{"compound": "surface-fluorinated (-111)-oriented monoclinic HfO2 (fluorine areal density 18.3 nm⁻²)", "system": "surface Hf atom (bonded to 4 F and 4 O; 2.3 Å below the adsorbate-free surface's top heavy atom) beside intact adsorbed iPrOH, 0.76 nm⁻² coverage", "method": "r2SCAN on r2SCAN+rVV10 geometries", "remark": "the surface is metastable, as it has a lower form; a bond of the surface opens", "Q_Bader of Hf (ground state) [e]": 2.73, "Q_Bader of Hf (final state, incl. core-hole charge) [e]": 2.92}